DFT results

1. TaF5 on clean C54-TiSi2(001), adsorbed as the whole molecule, 0.64 per square nanometre: optB88-vdW (remark: not checked against measurements; the thin slab distorts; counts from the monomer, though the vapour can be largely dimers; the surface is metastable, as it has a lower form; at best metastable, as a reacted form is lower in r2SCAN+rVV10) adsorption energy (negative if bound) -2.50 eV
2. a-InGaZnO4 obtained at a quenching rate of 3 K ps⁻¹, O atom (bonded to 2 In and 1 Ga at 1.88 to 2.19 Å), quenched, defect-free, sample ID 7: r²SCAN (remark: such values missed their lab check; a learned potential made the glass; the sign means little, as η is near 1) quadrupole coupling C_Q of ¹⁷O -5.30 MHz, field-gradient asymmetry η 0.95
3. gas-phase dissociative ionization e⁻ + HfCp2Br → HfCp2⁺ + Br + 2 e⁻: PBE0-D3(BJ)//ωB97X-D3(BJ) (remark: not checked against measurements) thermochemical threshold energy at 0 K 10.06 eV
4. Si(111), with one Cl on each top Si atom, etch step (*Si)SiCl3 → *SiCl + SiCl2(g) (SiCl2 leaving; once the site has reacted with 2 HCl), 1.15 nm² cell: r2SCAN+rVV10 (remark: includes the strain of a crowded layer) zero-point correction to the activation barrier -0.04 eV, zero-point correction to the reaction energy (to the separated products) -0.07 eV
5. Cu_3 on β-Si3N4(10-10) (4.5 NH2 nm⁻² and 4.5 NH nm⁻²), lowest-energy isomer identified, without surface reaction: r2SCAN+rVV10 (remark: this method missed its lab check) energy per atom relative to the bulk metal 1.83 eV, binding energy per atom against free atoms (positive if bound) 2.31 eV
6. amorphous In-Ga oxide (In:Ga = 2:1), In atom (bonded to 6 O; 2.75 Å from the defect) at interstitial H (charge +1; as a hydroxyl; nearest metals In at 2.5 Å, In at 2.6 Å, Ga at 2.6 Å, In at 2.6 Å and In at 2.7 Å): LAK on r2SCAN geometries (remark: such values missed their lab check, which had only other elements; a learned potential made the glass) quadrupole coupling C_Q of ¹¹⁵In -53 MHz
7. gas-phase dissociation PH2(NHtBu) → PH(NHtBu) + H: B2GP-PLYP-D3(BJ)//ωB97X-D3(BJ) (remark: not checked against measurements) bond dissociation energy at 0 K 3.08 eV
8. wurtzite AlN with Sc on 41.7% of the cation sites, with the dopants confined to every second basal plane, stress-free, Al28Sc20N48 cell: r2SCAN+rVV10 (remark: this method missed its lab check) optical permittivity perpendicular to c 5.24, optical permittivity along c 5.26
9. oxygen vacancy after H addition in the near-interface region of Al2O3 (amorphous) on In2O3(001) (bixbyite), at a depth of 1.9 Å in amorphous Al2O3 from interface 1: TASK (remark: one site in one model; shallow levels aren't counted; the passivant doesn't stay bonded at the defect; includes a wider rearrangement of the stack; its depth differs with its charge) stable charge across the gap of bixbyite In2O3 3 e
10. splitting of the Ge–H bond in Ge(GeH3)3–H (a cluster mimicking Ge) on reaction with HF under aqueous conditions, 1 M etchant, +3 explicit H2O, direct reaction, no adduct formed: ωB97M-V/SMD//B3LYP-D4 (remark: this method missed its lab check; ωB97M-V's barriers for Ge and SiGe are far above those from measured etch rates) Gibbs energy barrier at 25 °C (largest rise from the reactants or any minimum reached first) 148.5 kJ/mol, log10 of the Eyring rate per bond in s⁻¹ (25 °C, 1 mol/L of etchant) -13.2, log10 of the second-order Eyring rate constant per bond in L mol⁻¹ s⁻¹ (25 °C, dilute limit) -13.2
11. model SiOCH: methylated a-SiO2, 2.8 Si-CH3 nm⁻², 1.4 OH nm⁻², tetrakis(dimethylamido)titanium adsorbed, supercell area of 1.45 nm²: rev-vdW-DF2//r2SCAN+rVV10 (remark: not checked against measurements; one patch of a glass that a learned potential made; the slab may have a lower form) molecular adsorption energy (negative if bound) -0.88 eV
12. [CuF3(H2O)]⁻(aq), square planar, doublet: B3LYP-D4/C-PCM with no outer waters O-H bond length of the most positive H 0.972 Å, zero-point energy 76.4 kJ/mol, coordination number of Cu 4